Computed values

Calculations on a surface Co atom (bonded to H and 7 Si, and to B of the adsorbate; 0.4 Å below the adsorbate-free surface's top heavy atom) beside intact adsorbed BH3 on bare CoSi2(111) slab whose topmost trilayer is Si–Co–Si (coverage = 0.91/nm2) with r²SCAN on r²SCAN+rVV10 geometries yield a net Bader charge of the cobalt atom in the ground state of -0.75 e and a Bader charge of Co with the core hole (hole charge included) of -0.54 e.